Computed values

1. Pt4LaSi in Cmcm, No. 63: r2SCAN meta-GGA shortest Pt–Si bond length 2.35 Å, distance between nearest platinum atoms 2.75 Å, shortest La–Pt bond length 2.91 Å
2. Pb4AtBr7 in P3m1, No. 156: r²SCAN+rVV10 n(Pb 6s) per atom summed over filled states 2.0, Pb 6s-band center vs. VBM (occupied states) -6.79 eV, n(Pb 6p) per atom summed over filled states 1.4, n(At 6p) per atom summed over filled states 5.2, At 6p-band center vs. VBM (occupied states) -1.01 eV, n(Br 4p) per atom summed over filled states 5.4
3. Ba6InSn2 in Immm: r2SCAN meta-GGA density of states at the Fermi level 0.56 per eV per atom
4. C16H10AgClN4O6 in P-1, No. 2: r²SCAN+rVV10 shortest Ag–N bond length 2.22 Å
5. ScI3 in R-3, No. 148: r²SCAN+rVV10 shear modulus G 9.7 GPa, Young's modulus (Y) 23.7 GPa, negative ratio of transverse to axial strain 0.23, ρ_calc 4.66 g/cm^3, bulk modulus 14.0 GPa, Ranganathan–Ostoja-Starzewski anisotropy index 0.91 [experimental value: density = 4.7 g/cm³]
6. Au3PtSr4 in Pmm2, No. 25: r2SCAN meta-GGA Sr 4d partial density of states at the Fermi level per eV per Sr atom 0.51, Pt 5d partial density of states at the Fermi level per eV per Pt atom 0.12, Au 5d partial density of states at the Fermi level per eV per Au atom 0.038
7. In2CaF8 in C2/m, No. 12: r2SCAN meta-GGA average Bader volume of Ca 11.7 Å³, average Bader volume of In 11.8 Å³, average Bader volume of F 15.1 Å³
8. Ni2RhPt6 in C2/m: r2SCAN meta-GGA n(Ni 3d) per atom summed over filled states 8.6, occupied Ni 3d band center relative to the Fermi level -2.63 eV, n(Rh 4d) per atom summed over filled states 8.3, occupied Rh 4d band center relative to the Fermi level -2.61 eV, n(Pt 5d) per atom summed over filled states 8.9, occupied Pt 5d band center relative to the Fermi level -3.60 eV
9. Sc3MgCo8 in R3m: r2SCAN meta-GGA electric field gradient V_zz at Mg 0.04 ×10²¹ V/m²
10. HgAg2SiTe2Se2 in C2, No. 5: r²SCAN+rVV10 elastic constant C44 12.2 GPa, elastic constant C55 11.3 GPa, elastic constant C66 17.5 GPa, elastic constant C15 -5.7 GPa, elastic constant C25 0.6 GPa, elastic constant C35 5.9 GPa
11. Hf3RhZn2 in P4/mmm: r2SCAN meta-GGA CIELAB lightness L* 81, a* coordinate in CIELAB color space 0.00, color parameter b* 7, CIELAB chroma C* 7
12. FrNiP3O9 in R32: r²SCAN+U energy above the convex hull 0.0 meV per atom, ρ_calc 3.77 g/cm^3, formation enthalpy with spin-orbit coupling -2.324 eV/atom